DFT results

In–As bond cleavage in In(OH)₂(H₂O)-AsH₂ (a cluster model of InAs) by OH⁻ in aqueous solution, 2 more waters included explicitly, 1 mol dm⁻³ etchant, proceeds by hydrolysis by PBE0-D3(BJ)/SMD//B3LYP-D4 (remark: this method missed its lab check; the metal has fewer neighbors than in many solids, so may react far more easily than its film; the metal may hold too few waters; ωB97M-V's barriers on metals are below measured ones) => effective activation Gibbs energy at 25 °C (maximum rise above the lowest preceding minimum, reactants included) 117.7 kJ/mol, log10 of the reaction rate per bond in 1/s from the Eyring equation at 25 °C with 1 M etchant -7.8
α-quartz SiO2 in P3221, C on Si's site next to Ge on Si's site, in its lowest form at each charge by HSE06 (remark: the supercell may bias an open shell's anisotropy; not checked against measurements) => lowest eigenvalue of the elastic dipole tensor in charge state +1, with the Fermi level at the VBM (positive for lattice expansion) -6.5 eV, second-largest principal value of the elastic dipole tensor Pij at q = +1 with the Fermi level at the valence band edge (positive sign for expansion) -5.4 eV, elastic dipole tensor, max. principal value (q = +1, EF at VBM, > 0 for expansion) 2.5 eV
gaseous AsH(NiPr2), name: (diisopropylamido)hydridoarsenic by ωB97M-V//ωB97X-D3(BJ) (remark: not checked against measurements) => AEA 0.88 eV
HCOOH on acac-precovered Ir(211) (1.6 acac/nm²), 1.82 nm² cell, acac: acetylacetonate by RPBE//rev-vdW-DF2 (remark: the same calculation in rev-vdW-DF2 missed its lab check on clean surfaces; the layer rearranges into a lower form than its reference; the search may have missed a lower arrangement of the layer; the clean surface's cell may differ in width) => shift in adsorption energy vs. the clean surface (positive if weaker) 0.20 eV
aqueous cleavage of the Sn-O bond of Sn(CH₃)(OH)₂-OSn(OH)₂CH₃ (a cluster model of a tin-oxo resist) by HF₂⁻, 3 additional explicit water molecules, 1 M etchant, alternative to the lowest pathway found, incoming group binds to the metal first by ωB97M-V/C-PCM//B3LYP-D4 (remark: this method missed its lab check; the metal has fewer neighbors than in many solids, so may react far more easily than its film; the metal may hold too few waters; ωB97M-V's barriers on metals are below measured ones; forms with a further bridge, which can be much lower, were left out) => effective activation Gibbs energy at 25 °C (maximum rise above the lowest preceding minimum, reactants included) 34.0 kJ/mol
a-In–Ga–Zn–O with cation ratio In:Ga:Zn = 5:1:6, O atom (bonded to 1 In and 3 Zn; to 1 In and 2 Zn without the defect; 2.89 Å from the defect) at an O vacancy (charge +2; the missing O was bonded to 2 In and 2 Zn; nearest metals Zn at 2.1 Å, In at 2.2 Å, In at 2.3 Å, Zn at 2.4 Å and Zn at 3.2 Å) by r²SCAN (remark: such values missed their lab check; a learned potential made the glass) => NQCC C_Q for ¹⁷O -2.86 MHz, quadrupolar asymmetry 0.56
hexagonal La₂O₃ in P3̄m1, Fe_{La} defect by r²SCAN => no. of unpaired e⁻ (charge -3) 2, on-site magnetic moment of Fe in the +3 charge state, integrated over the PAW sphere 2.41 μB, on-site magnetic moment of Fe in the +2 charge state, integrated over the PAW sphere 2.31 μB, on-site magnetic moment of Fe in the +1 charge state, integrated over the PAW sphere 3.24 μB, on-site magnetic moment of Fe in the 0 charge state, integrated over the PAW sphere 3.97 μB, on-site magnetic moment of Fe in the -1 charge state, integrated over the PAW sphere 3.57 μB
SiH₃N(CH₃)₂ on Si-terminated TaSi₂(101̄2) with 6.5 I atoms per nm² preadsorbed, simulation cell of 1.53 nm² in the surface plane by rev-vdW-DF2 (remark: this method missed its lab check on clean surfaces; the surface itself rearranges; an adsorbed state may be short-lived; it may split as it lands; the search may have missed a lower arrangement of the layer) => ΔE_ads (negative for stable adsorption) -0.44 eV
Ge, Co_{Ge} defect, at the measured lattice, charge -1, spin 1, about C3v symmetry, nucleus: Ge with 1 Co at 2.39 Å and 3 Ge at 2.44 to 2.46 Å, 2.39 Å from the atom with the most spin by PBEsol on HSE06 geometries (remark: a mean over unlike nuclei or directions; sensitive to the k-mesh) => net unpaired spin inside the atomic Voronoi polyhedron -0.018 electrons
Pd2Si in P-62m, In on Pd's site, the lowest of the inequivalent sites by PBEsol on r²SCAN geometries (remark: not checked against measurements) => defect formation energy of dissolved In, chemical potentials fixed by bulk In and bulk Pd 1.25 eV
initially bare Si(100), with buckled dimers (p(2×2)), then modified (added Br: 1.7 per nm²), recoil ejection of SiBr from the surface, kick along the outward normal to the group SiBr as a whole, which has 3 Si-Si bonds to the surface and whose Si lies 2.08 Å below the highest atom, 1.18 nm² cell at 0 K, one trajectory after a recoil of 16.93 eV by r²SCAN molecular dynamics => SiBr kinetic energy perpendicular to the surface at 9.5 fs 15.99 eV, SiBr kinetic energy perpendicular to the surface at 19.47 fs 13.91 eV, SiBr kinetic energy perpendicular to the surface at 29.74 fs 11.93 eV, SiBr kinetic energy perpendicular to the surface at 40.39 fs 10.79 eV, SiBr kinetic energy perpendicular to the surface at 53.41 fs 9.74 eV, SiBr kinetic energy perpendicular to the surface at 65.24 fs 8.93 eV
initially bare NiSi(010), in the setting Pnma, whose b is the shortest axis, after adsorbing 10.6 N per nm², 1.13 nm² cell by r²SCAN+rVV10 (remark: a rebuilt layer, which a real surface needn't reach; the starting surface has a lower form) => mean Bader charge on the unmodified surface, lifted Si bonded to 2 added N 0.79 e, mean q_Bader(Si) after modification, lifted surface Si bonded to 2 added N atoms 1.92 e, average length of the intact Si–Ni back bonds before surface modification (lifted surface Si bonded to 2 added N) 2.238 Å, average length of the intact Si–Ni back bonds after surface modification (lifted surface Si bonded to 2 added N) 2.360 Å
RuSi in Pm-3m, dissolved Cr, rich limits set by the pure elements or spontaneous vacancies, ignoring other compounds by r²SCAN (remark: this method missed its lab check) => equilibrium Ea for Si-vacancy-assisted diffusion from the ground-state site, Ru-rich 4.31 eV, equilibrium activation energy Q for diffusion via Si vacancies in the Si-rich limit, measured from its lowest-energy site 5.12 eV
(Na, Ta) co-substituted perovskite SrTiO₃ (4 Na on Sr sites and 4 Ta on Ti sites per 8 formula units), single stress-free SQS cell, P1 by r²SCAN+rVV10 (remark: not checked against measurements) => average Sr bond length 2.680 Å, shortest nearest-neighbour bond length at Sr sites 2.522 Å, ECoN(Sr) 10.4, maximum Sr displacement from the ideal position 0.20 Å, average Na bond length 2.611 Å, shortest nearest-neighbour bond length at Na sites 2.429 Å
O vacancy in the near-interface region of Al-doped HfO₂/SiO₂ on Si(001), 0.8 Å into the amorphous SiO2 from interface 2, the first interface of SiO2 with HfO2, total charge 0, reaction: Si-Si + H2O → Si-OH + H-Si by RPBE (remark: one path at one site in one model; an end point may not be fully relaxed; not checked against measurements) => forward activation energy 1.57 eV, reverse energy barrier 2.39 eV, energy change of the reaction (products minus reactants) -0.82 eV
amorphous In-Ga oxide (In:Ga = 2:1), O atom (neighbours Ga at 1.90 Å (which has 5 O), In at 2.03 Å (4 O), In at 2.04 Å (5 O)), defect-free, quenched sample 1, 1 eV broadening, energy scale calibrated to ZnO's measured peak by LAK with a full core hole on r²SCAN geometries (remark: not checked against measurements; a learned potential made the glass) => O K-edge absorption intensity at the top of peak 1 of 5 (as a cross section) 0.93 Mb, absolute height of the 2nd of 5 peaks in the oxygen K-edge absorption spectrum 0.65 Mb, peak absorption cross section σ_peak at the oxygen K edge (3rd peak out of 5) 0.80 Mb, photoabsorption cross-section σ at O K-edge peak 4 of 5 0.43 Mb, photoabsorption cross-section σ at O K-edge peak 5 of 5 0.48 Mb